Pb$_{2}$B$_{2}$S$_{5}$ (space group P4$_{1}$2$_{1}$2, tetragonal) by r²SCAN shifted to the HSE06 gap → ordinary refractive index at 589 nm 3.06, n (E ∥ c, λ = 589 nm) 2.97
Ag3CuS2 (space group I41/amd) by r²SCAN shifted to the HSE06 gap → ordinary refractive index at 589 nm 3.54, n (E ∥ c, λ = 589 nm) 3.53
Fe$_{4}$Te$_{3}$Se (space group P1, triclinic) by r²SCAN+rVV10 shifted to the HSE06 gap → principal refractive index at 589 nm (6° from b) 3.23, index of refraction at 589 nm for light polarized 5° from the c-axis 4.18, n(589 nm) for E ⊥ bc 4.57
BaAs$_{2}$O$_{6}$ (space group C2/c, monoclinic) by r²SCAN shifted to the HSE06 gap → index of refraction at 589 nm for light polarized 61° from the c-axis 1.76, n$_{b}$(589 nm) 1.82, real part of the refractive index at 589 nm with the electric field 23° off the a axis 1.82
NbOI$_{3}$ (space group C2, monoclinic) by r²SCAN+rVV10 shifted to the HSE06 gap → n$_{b}$(589 nm) 2.89, index of refraction at 589 nm for light polarized 46° from the c-axis 3.62, real part of the refractive index at 589 nm with the electric field 16° off the a axis 4.34
NaCu$_{2}$Se$_{2}$O$_{10}$H$_{2}$ (space group C2/m, monoclinic) by r²SCAN shifted to the HSE06 gap → index of refraction at 589 nm for light polarized 22° from the c-axis 1.93, real part of the refractive index at 589 nm with the electric field 52° off the a axis 2.23, principal refractive index at 589 nm (9° from b) 2.81
Pb$_{2}$BrF$_{3}$ (space group C2/m, monoclinic) by r²SCAN shifted to the HSE06 gap → n(589 nm) nearly ⊥ ab 2.00, n$_{b}$(589 nm) 2.06, real part of the refractive index at 589 nm with the electric field 8° off the a axis 2.09
Sc$_{4}$Ba$_{3}$O$_{9}$ (space group R$\bar{3}$, rhombohedral) by r²SCAN shifted to the HSE06 gap → ordinary refractive index at 589 nm 2.02, n (E ∥ c, λ = 589 nm) 2.09
MnNa$_{5}$O$_{4}$ (space group Pmn2$_{1}$, orthorhombic) by r²SCAN+U shifted to the HSE06 gap → real part of the refractive index for E ∥ a at 589 nm 1.84, n$_{b}$(589 nm) 1.76, n (E ∥ c, λ = 589 nm) 1.77
Ba$_{2}$PoI$_{2}$ (space group P$\bar{3}$m1, trigonal) by r²SCAN+rVV10 shifted to the HSE06 gap → ordinary refractive index at 589 nm 2.24, n (E ∥ c, λ = 589 nm) 2.19
Lu(SeO3)F (space group P21/c) by r²SCAN shifted to the HSE06 gap → index of refraction at 589 nm for light polarized 20° from the c-axis 1.82, n$_{b}$(589 nm) 1.90, real part of the refractive index at 589 nm with the electric field 12° off the a axis 1.98
AlInMnSe$_{4}$ (space group I$\bar{4}$, tetragonal) by r²SCAN+rVV10 shifted to the HSE06 gap → ordinary refractive index at 589 nm 2.61, n (E ∥ c, λ = 589 nm) 2.60
AcLiPH (space group P4/nmm, tetragonal) by r²SCAN shifted to the HSE06 gap → ordinary refractive index at 589 nm 3.40, n (E ∥ c, λ = 589 nm) 3.74
PoSeS (space group P2$_{1}$/m, monoclinic) by r²SCAN+rVV10 shifted to the HSE06 gap → real part of the refractive index for E ∥ a at 589 nm 4.55, n (E ∥ c, λ = 589 nm) 5.84, n$_{b}$(589 nm) 5.98
K$_{4}$Mo$_{2}$O$_{6}$S$_{2}$·3H$_{2}$O (space group C2/c, monoclinic) by r²SCAN shifted to the HSE06 gap → n(589 nm, E ⊥ ab) 1.76, real part of the refractive index for E ∥ a at 589 nm 1.86, n$_{b}$(589 nm) 1.89
BiSmCaSrO$_{6}$ (space group P$\bar{1}$, triclinic) by r²SCAN shifted to the HSE06 gap → n(589 nm) nearly ⊥ ab 2.04, real part of the refractive index at 589 nm with the electric field 42° off the a axis 2.05, principal refractive index at 589 nm (41° from b) 2.07
Rb2Rh2US6 (space group #12) by r²SCAN shifted to the HSE06 gap → n(589 nm, E ⊥ ab) 2.42, principal refractive index at 589 nm (23° from b) 3.04, real part of the refractive index at 589 nm with the electric field 23° off the a axis 3.24
SnCs$_{2}$I$_{5}$Cl (space group I4mm, tetragonal) by r²SCAN+rVV10 shifted to the HSE06 gap → ordinary refractive index at 589 nm 2.25, n (E ∥ c, λ = 589 nm) 2.13
Ra2PuN3 (space group Cmcm) by r²SCAN shifted to the HSE06 gap → real part of the refractive index for E ∥ a at 589 nm 2.97, n$_{b}$(589 nm) 2.59, n (E ∥ c, λ = 589 nm) 2.32
InBi$_{3}$S$_{6}$ (space group Cmc2$_{1}$, orthorhombic) by r²SCAN+rVV10 shifted to the HSE06 gap → real part of the refractive index for E ∥ a at 589 nm 4.00, n$_{b}$(589 nm) 3.90, n (E ∥ c, λ = 589 nm) 4.03
WLi$_{4}$O$_{5}$ (space group P$\bar{1}$, triclinic) by r²SCAN shifted to the HSE06 gap → principal refractive index at 589 nm (52° from b) 2.01, principal refractive index at 589 nm (46° from b) 2.03, real part of the refractive index at 589 nm with the electric field 35° off the a axis 2.11
Ni$_{2}$CuAsO$_{6}$ (space group R3, rhombohedral) by r²SCAN+U shifted to the HSE06 gap → ordinary refractive index at 589 nm 1.16, n (E ∥ c, λ = 589 nm) 1.59
MgBiO$_{3}$ (space group P2$_{1}$/c, monoclinic) by r²SCAN shifted to the HSE06 gap → n(589 nm) nearly ⊥ ab 2.35, real part of the refractive index at 589 nm with the electric field 8° off the a axis 2.53, n$_{b}$(589 nm) 2.64
UCrF$_{6}$ (space group C2/m, monoclinic) by r²SCAN+U shifted to the HSE06 gap → n (E ∥ c, λ = 589 nm) 1.54, n$_{b}$(589 nm) 1.54, n(589 nm) for E ⊥ bc 2.83